* dissociative electron attachment to gas-phase SiF₂I yielding F⁻ and SiFI: r2SCAN-D4//ωB97X-D3(BJ) (remark: not checked against measurements) thermochemical threshold energy at 0 K 1.62 eV
* Si substituting for Al at the Σ3 (111)[1-10] symmetric tilt grain boundary in CsCl-type RuAl, one solute atom per 0.62 nm²: PBEsol (remark: not checked against measurements; the fracture surfaces are metastable) Rice-Wang change in the work of separation per solute atom (negative if embrittling) (solute at its most stable site on either fracture surface) -0.52 eV
* Ta(CH₃O)₄* → Ta(CH₃O)₃* + CH₃O* on Si-terminated TaSi₂(10-12): RPBE//rev-vdW-DF2 (remark: this method puts whole depositions too far uphill; the surface itself rearranges) reaction energy (each species adsorbed separately) 0.24 eV
* a-In-Ga-O (cation ratio In:Ga = 1:1), O atom (bonded to 1 In and 3 Ga; 2.93 Å from the defect) at an O vacancy holding one H (charge -1; as H on metal; the missing O was bonded to 1 In and 2 Ga; nearest metals In at 1.5 Å, Ga at 1.7 Å, Ga at 2.7 Å, Ga at 3.5 Å and In at 3.7 Å): r²SCAN (remark: such values missed their lab check; a learned potential made the glass; metals trap two of the electrons, and in HSE06 such forms are almost never as stable as charge +1) quadrupole coupling C_Q of ¹⁷O 2.34 MHz, field-gradient asymmetry η 0.68
* cleavage of Al(C₂H₅)₂Cl* into Al(C₂H₅)Cl* and C₂H₅* on γ-TiAl(110) terminated by Al: r2SCAN+rVV10//rev-vdW-DF2 (remark: the same calculation in rev-vdW-DF2 missed its lab check; the slab's lower magnetic state isn't used) activation barrier from the adsorbed reactant 0.10 eV, energy of the transition state relative to the gas-phase reactant -1.57 eV
* Pt_Ru in Ru(10-10) (site depth 4.6 Å): rev-vdW-DF2 height of Pt above the clean surface's top atoms -4.59 Å, displacement of Pt from the lattice site 0.00 Å, distance from Pt to the nearest Ru 2.67 Å, Bader charge of Pt -0.49 e, largest displacement of a host atom 0.03 Å
* gaseous ZrCp⁺, triplet, cation of: (cyclopentadienyl)zirconium: r2SCAN-D4//ωB97X-D3(BJ) (remark: the singlet is spin-contaminated, so the true gap is probably about twice this) electronic energy of the singlet relative to the triplet 0.17 eV
* gaseous BH2(NEt2)⁺, doublet, cation of: (diethylamino)borane: ωB97X-D3(BJ) zero-point energy 4.370 eV
* the V adatom on Al/V-terminated D022 Al3V(112), ideal cut: PBEsol (remark: the same calculation in r2SCAN missed its lab check on pure metals' adatoms; its lowest form is V on Al's site plus Al adatom; uses lower magnetic states in which it wasn't relaxed; this ideal face wouldn't be stable in equilibrium) migration barrier (along [11-1]) 1.67 eV, activation energy of diffusion, formation plus migration (along [11-1], stoichiometric crystal at 300 °C) 3.34 eV, migration barrier counted from the lowest metastable state on its path (along [11-1]) 1.49 eV, saddle-point energy relative to the unreconstructed defect (along [11-1]) 1.51 eV, migration barrier (across [11-1]) 1.91 eV, activation energy of diffusion, formation plus migration (across [11-1], stoichiometric crystal at 300 °C) 3.58 eV
* gas-phase DEA reaction Ta(CF₃)Cl₄ + e⁻ → Ta(CF₃)Cl₃⁻ + Cl: r2SCAN-D4//ωB97X-D3(BJ) (remark: not checked against measurements) thermochemical threshold energy at 0 K 1.75 eV
* phosphosilicate glass (P/Si molar ratio 0.125, simulated as Si₃₂P₄O₇₄), one CO2 molecule, at one supercell's bottleneck, with a closest C–O contact of 2.46 Å and its centre 2.02 Å from the nearest atom of the empty host: PBE0-D3(BJ) on r2SCAN+rVV10 geometries (remark: not checked against measurements; the glass is a bond-switching model; bonds of the glass change; what the saddle joins is unconfirmed; the barrier is only a lower bound for its path) barrier to permeation (highest point of the easiest path through the glass, relative to the free gas) 1.10 eV, barrier to diffusion (highest point of the easiest path through the glass, relative to the lowest site) 1.56 eV
* Si₄₆N₃₂C₂₆H₂₈ model of a-SiCN:H at 21 at% H, reaction Si-H + NH3 → Si-NH2 + H2 of one molecule with one Si-H bond, at one 1.49 Å bond picked for a low product, with the attacked Si bonded to 1 H, 2 N and 1 C, and the leaving H to 1 Si: r2SCAN+rVV10 (remark: this method missed its lab check on reaction energies; the glass is a bond-switching model; this glass's gap and easiest reactions may be those of defects) free energy of reaction (each gas at 1 bar, with the by-product removed to the gas, 25 °C) -0.84 eV, free energy of reaction (each gas at 1 bar, with the by-product removed to the gas, 400 °C) -0.75 eV, free energy of reaction (each gas at 1 bar, with the by-product removed to the gas, 900 °C) -0.69 eV
* monoclinic zirconium(IV) oxide (space group P2₁/c), Cu(Zr), charge -2, spin 1/2, about C1 symmetry, nucleus: Zr with 7 O at 2.01 to 2.31 Å, 3.6 Å from the atom with the most spin: HSE06 (remark: hardly checked against measurements for such a metal; the isotropic part is numerically unsure by about 3 MHz; the isotropic part lacks core polarization) principal ⁹¹Zr hyperfine value (smallest in size) -4.52 MHz, principal ⁹¹Zr hyperfine value (middle in size) -5.02 MHz, principal ⁹¹Zr hyperfine value (largest in size) -6.74 MHz
* hydrogen-terminated silicon (100)-(2×1) with one hydrogen atom at each end of every dimer, band of the Si-Si stretch of Si bonded to three C and Si (mixed with the motion of the slab's own bonds; one mode per cell) at the reacting site after the step Si-H* + SiMe3(NMe2) → Si-SiMe3* + HNMe2, slab model with a cell area of 1.2 nm²: rev-vdW-DF2 (remark: the product may have lower forms; less sure, as it couples to atoms that were held) harmonic wavenumber 425 cm-1
* the reaction Ti(N(CH3)2)Cl* → TiCl* + N(CH3)2* on Al-terminated Al3Ti(110): harmonic transition-state theory on r2SCAN+rVV10//rev-vdW-DF2 (remark: the same calculation in rev-vdW-DF2 missed its lab check on barriers; may include the slab's own magnetism; the program warned about an electronic state) log10 of the forward rate constant in s⁻¹ (200 °C) 2.5, log10 of the forward rate constant in s⁻¹ (300 °C) 4.2, log10 of the forward rate constant in s⁻¹ (400 °C) 5.4
* a-SiO₂ with a surface OH coverage of 4.1 per nm², methoxo(methyl)bis(methylcyclopentadienyl)hafnium adsorbed on a full inhibitor layer of bis(dimethylamino)dimethylsilane (bound by SiMe2(NMe2)2 + H* → SiC4H12N* + C2H7N; 2.1 per nm²), 1.45 nm² periodic slab model: transition-state theory on rev-vdW-DF2//r2SCAN+rVV10 (remark: not checked against measurements; one patch of a glass that a learned potential made; the slab has a lower form; with estimated vibrations) Arrhenius activation energy of molecular desorption (250 °C) 0.76 eV, log10 of the rate constant of molecular desorption in s⁻¹ (150 °C) 9.6, log10 of the rate constant of molecular desorption in s⁻¹ (250 °C) 11.4, log10 of the rate constant of molecular desorption in s⁻¹ (350 °C) 12.6
* thermal ALD of TiSi2 on Si-terminated C54-TiSi2(111) from Ti(CH3)Cl3, then SiH4, doses: 10 Pa for 2 s then 100 Pa for 10 s, with 5 s purges: a mean-field microkinetic model on RPBE//rev-vdW-DF2 (worse than guessing on published processes) (remark: this model missed its lab check; the model has no sink for the precursor's carbon, so any that stays limits growth; saturation is unsure, as dense layers rebuild the surface; no growth of TiSi2; that may be false, as this functional puts deposition too far uphill) net Si growth per cycle (100 °C) 0.00 atoms/nm², net Ti growth per cycle (100 °C) 0.00 atoms/nm², net Si growth per cycle (200 °C) 0.00 atoms/nm², net Ti growth per cycle (200 °C) 0.00 atoms/nm², net Si growth per cycle (300 °C) 0.00 atoms/nm², net Ti growth per cycle (300 °C) 0.00 atoms/nm²
* a free-standing (-201) film of 6 cation layers cut from β (C2/m) Ga2O3, indexed on a 12.2 × 3.0 × 5.8 Å cell, 2×1 cell, with 6 H2O taken up on each face per 45 Å² cell: one-shot HSE06 on r2SCAN+rVV10 orbitals and geometries (remark: this method missed its lab check; some molecules are loosely bound and turn easily; sensitive to the arrangement of H; the k-mesh can miss a band edge) ionisation energy (from the bulk band edge, mean of both faces) 7.89 eV
* oxygen vacancy in 1:3:2 amorphous In-Ga-Zn oxide (In:Ga:Zn cation ratio): DD-PBE0 + transition-state theory with r2SCAN prefactors (remark: a learned potential made the glass; not checked against measurements) standard deviation over samples of the activation energy of the defect's diffusivity (charge +2, 100 to 400 °C) 0.24 eV
* amorphous In-Ga oxide (In:Ga = 1:5), O atom (neighbours Ga at 1.80 Å (which has 4 O), Ga at 1.91 Å (6 O), Ga at 1.94 Å (6 O)), defect-free, quenched sample 2: r²SCAN (remark: not checked against measurements; a learned potential made the glass) initial-state O 1s binding-energy shift (relative to its element's mean in the defect-free film) -0.50 eV
* SiH₂Cl₂(ads) → SiH₂Cl(ads) + Cl(ads) on Si-terminated IrSi(011) (axes b < a < c): r2SCAN+rVV10//rev-vdW-DF2 (remark: the same calculation in rev-vdW-DF2 missed its lab check; no saddle was found on the path; further bonds break past the saddle) energy of the proposed path's top above the adsorbed reactant 0.03 eV, energy of the proposed path's top relative to the gas-phase reactant -0.48 eV
* gaseous Pd(PF3), name: (trifluorophosphine)palladium: ωB97M-V//ωB97X-D3(BJ) Pd 4d share of the orbital emptied by vertical ionization 64 %, P 3s share of the orbital emptied by vertical ionization 11 %, P 3p share of the orbital emptied by vertical ionization 9 %, Pd 5s share of the orbital emptied by vertical ionization 7 %, F 2p share of the orbital emptied by vertical ionization 4 %, share of the orbital emptied by vertical ionization that lies outside the free atoms' occupied shells 4 %
* an isolated pair of neutral Mn and Ba atoms, lowest electronic state found, relative to the separate atoms: scalar-relativistic LDA (remark: not checked against measurements) interaction energy (0.7 Å apart) 647.4 eV, interaction energy (0.8 Å apart) 396.4 eV, interaction energy (0.9 Å apart) 240.9 eV, interaction energy (1 Å apart) 146.6 eV, interaction energy (1.1 Å apart) 91.46 eV, interaction energy (1.2 Å apart) 58.15 eV
* Cu native-oxide surrogate, Cu₂O(100) with 5.6 bridging OH per square nanometer, reaction Hf(NMe2)4 → Hf(NMe2)3* + NMe2* (Hf(NMe2)4 = tetrakis(dimethylamido)hafnium) at a full inhibitor layer of 3-hexyne (bound by hexyne + H* → C6H11*; 2.8 per nm²), 1.43 nm² periodic slab model: optB88-vdW//r2SCAN+rVV10 (remark: not checked against measurements; a higher saddle may lie on the way; an unconfirmed saddle) transition-state energy (relative to the separated reactants) 1.63 eV, activation barrier (from the adsorbed state) 2.41 eV